aqueous cleavage of the In-O bond of In(OH)2(H2O)-OSn(OH)3 (a cluster model of an oxide of In, Ga, Zn or Sn, such as IGZO or ITO) by oxalic acid, 3 further explicit waters, etchant at 1 mol/L, a path on which the metal first binds the new group | r²SCAN-D4/SMD//B3LYP-D4 (remark: this method missed its lab check; no saddle was found, so a constrained structure stands in for it; includes the metal's uptake of water; the metal may hold too few waters; forms with a further bridge, which can be much lower, were left out) | ΔG‡(TS2) with respect to the separated reactants for In–O bond formation at 25 °C: -100.2 kJ mol⁻¹
aqueous oxidation of the Ge-Ge bond of Ge(OGeH3)2(GeH3)-GeH3 (a cluster model of germanium under its native oxide) by peracetic acid, 3 further explicit waters, etchant at 1 mol/L, multistep oxidation | ωB97M-V/C-PCM//B3LYP-D4 (remark: this method missed its lab check; probably too high, as this functional overestimates saddles with a long O-O bond) | Gibbs energy of the second transition state relative to the separated reactants, 2 Ge-O bonds form, Ge-Ge breaks and O-O breaks, 25 °C: 98.8 kJ mol⁻¹
HF2⁻-driven aqueous cleavage of the Si-N bond in the Si-rich SiN_x model cluster Si(SiH3)3-NHSiH3, 3 further explicit waters, etchant at 1 mol/L, associative path | ωB97M-V/C-PCM//B3LYP-D4 (remark: this method missed its lab check; no saddle was found, so a constrained structure stands in for it) | ΔG_TS2 relative to the free reactants (Si-N breaking, T = 25 °C): 24.2 kJ mol⁻¹
aqueous HF/HCl etching of the Si-O bond of Si(OH)2F-OH, 3 further explicit waters, etchant at 1 mol/L, its parts already together, associative path | r²SCAN-D4/SMD//B3LYP-D4 (remark: this method missed its lab check; in ωB97M-V/SMD it lies below a neighboring minimum, so is no barrier from that side) | Gibbs energy ΔG of transition state 2 (transfer of hydrogen) relative to the infinitely separated reactants at 25 °C: 16.8 kJ mol⁻¹
Si–O bond cleavage in Si(OSiH3)2F-OSiH3 (a cluster model of SiO2) by HF together with H3O⁺ in aqueous solution, 3 further explicit waters, etchant at 1 mol/L, its parts already together, associative path | LC-ωPBE-D3(BJ)/SMD//B3LYP-D4 (remark: this method missed its lab check; in ωB97M-V/SMD it lies below a neighboring minimum, so is no barrier from that side) | Gibbs energy ΔG of transition state 2 (transfer of hydrogen) relative to the infinitely separated reactants at 25 °C: 56.6 kJ mol⁻¹
the aqueous cleavage of the Si-O bond of Si(OH)3-OSiH3 (a cluster model of SiO2) by H3PO4, 6 further explicit waters, etchant at 1 mol/L, associative path | ωB97M-V/C-PCM//B3LYP-D4 (remark: this method missed its lab check; in ωB97M-V/SMD it lies below a neighboring minimum, so is no barrier from that side) | Gibbs energy ΔG of transition state 2 (transfer of hydrogen) relative to the infinitely separated reactants at 25 °C: 66.9 kJ mol⁻¹
the aqueous cleavage of the Ge-Ge bond of GeH(GeH3)2-GeH3 (a cluster model of germanium) by HF with H3O⁺, 3 further explicit waters, etchant at 1 mol/L, its parts already together, dissociative path | ωB97M-V/C-PCM//B3LYP-D4 (remark: this method missed its lab check; no saddle was found, so a constrained structure stands in for it) | ΔG‡ of TS2 (Ge–F bond making with H transfer, 25 °C) measured from the separated reactants: 142.8 kJ mol⁻¹
the aqueous cleavage of the Si-N bond of Si(CH3)2(NH2)-NHSiH3 (a cluster model of SiCN) by HF2⁻ with NH4⁺, 3 further explicit waters, etchant at 1 mol/L, its parts already together, associative path | LC-ωPBE-D3(BJ)/SMD//B3LYP-D4 (remark: this method missed its lab check; in ωB97M-V/SMD it lies below a neighboring minimum, so is no barrier from that side) | Gibbs energy ΔG of transition state 2 (transfer of hydrogen) relative to the infinitely separated reactants at 25 °C: 3.0 kJ mol⁻¹
aqueous Si–N bond cleavage in Si(NHSiH3)2(NH2)-NH2 (Si3N4 cluster model) by H2O with the assistance of NH3, 3 further explicit waters, etchant at 1 mol/L, associative path | r²SCAN-D4/SMD//B3LYP-D4 (remark: this method missed its lab check; in ωB97M-V/SMD it lies below a neighboring minimum, so is no barrier from that side) | Gibbs free energy of TS2 (2 H transfers) relative to the separated reactants at 25 °C: 45.0 kJ mol⁻¹ | ΔG(separated reactants → Si-N cleavage TS3) at 25 °C: 1.5 kJ mol⁻¹
breaking of the Si-N bond by OH⁻(aq) in SiN_x modeled as the cluster Si(NH2)3-NH2, 6 further explicit waters, etchant at 1 mol/L, associative path | PBE0-D3(BJ)/SMD//B3LYP-D4 (remark: this method missed its lab check; in ωB97M-V/SMD it lies below a neighboring minimum, so is no barrier from that side) | Gibbs energy ΔG of transition state 2 (transfer of hydrogen) relative to the infinitely separated reactants at 25 °C: 19.0 kJ mol⁻¹ | TS3 free energy vs. free reactants (H transfer with Si-N bond rupture, 25 °C): 6.6 kJ mol⁻¹
reaction of the OH⁻ anion with Al(OH)2(H2O)–AsH2 (model compound for AlAs) that cleaves the Al–As linkage in water, 3 further explicit waters, etchant at 1 mol/L, hydrolysis | PBE0-D3(BJ)/SMD//B3LYP-D4 (remark: this method missed its lab check; in ωB97M-V/SMD it lies below a neighboring minimum, so is no barrier from that side; includes the metal's uptake of water; the metal may hold too few waters) | Gibbs energy ΔG of transition state 2 (transfer of hydrogen) relative to the infinitely separated reactants at 25 °C: -60.5 kJ mol⁻¹
the aqueous cleavage of the B-O bond of B(OH)2-OSi(OH)3 (a cluster model of borosilicate glass) by HF, 2 further explicit waters, etchant at 1 mol/L, associative path | PBE0-D3(BJ)/SMD//B3LYP-D4 (remark: this method missed its lab check; in ωB97M-V/SMD it lies below a neighboring minimum, so is no barrier from that side) | Gibbs energy ΔG of transition state 2 (transfer of hydrogen) relative to the infinitely separated reactants at 25 °C: 32.3 kJ mol⁻¹
the aqueous cleavage of the Si-N bond of SiF3-NHSiF3 (a cluster model of silicon nitride) by water, 3 further explicit waters, in pure water, associative path | ωB97M-V/C-PCM//B3LYP-D4 (remark: this method missed its lab check; in ωB97M-V/SMD it lies below a neighboring minimum, so is no barrier from that side) | Gibbs energy ΔG of transition state 2 (transfer of hydrogen) relative to the infinitely separated reactants at 25 °C: -9.0 kJ mol⁻¹
the aqueous cleavage of the Si-O bond of Si-OH at a corner of the cube Si8O12, whose other corners bear H (a cluster model of SiO2) by H3PO4, 3 further explicit waters, etchant at 1 mol/L, associative path | ωB97M-V/SMD//B3LYP-D4 (remark: this method missed its lab check; a structure keeps a stray imaginary mode; the vibrations don't confirm a saddle) | Gibbs free energy of TS2 (3 H transfers) relative to the separated reactants at 25 °C: 79.7 kJ mol⁻¹
aqueous cleavage of the Ti-N bond of Ti(NH2)3-NHTi(NH2)3 (a cluster model of a nitrogen-rich nitride of Ti) by HO2⁻ (keeping its O-O bond), 3 further explicit waters, etchant at 1 mol/L, a path on which the metal first binds the new group | r²SCAN-D4/SMD//B3LYP-D4 (remark: this method missed its lab check; in ωB97M-V/SMD it lies below a neighboring minimum, so is no barrier from that side; includes the metal's uptake of water; the metal may hold too few waters; forms with a further bridge, which can be much lower, were left out) | Gibbs energy ΔG of transition state 2 (transfer of hydrogen) relative to the infinitely separated reactants at 25 °C: -318.5 kJ mol⁻¹
the aqueous cleavage of the Si-Si bond of Si(SiH3)2F-SiH3 (a cluster model of silicon) by F⁻ with NH4⁺, 3 further explicit waters, etchant at 1 mol/L, its parts already together, associative path | ωB97M-V/C-PCM//B3LYP-D4 (remark: this method missed its lab check; no saddle was found, so a constrained structure stands in for it) | Gibbs free energy of TS2 (Si–Si bond cleavage) relative to the separated reactants at 25 °C: 71.6 kJ mol⁻¹
Ga(OH)2(H2O)–PH2 + H2O (aqueous Ga–P cleavage, GaP cluster model), 6 further explicit waters, in pure water, hydrolysis | ωB97M-V/C-PCM//B3LYP-D4 (remark: this method missed its lab check; in ωB97M-V/SMD it lies below a neighboring minimum, so is no barrier from that side; includes the metal's uptake of water; the metal may hold too few waters) | ΔG_TS2 relative to the free reactants (Ga-P breaking, T = 25 °C): -11.8 kJ mol⁻¹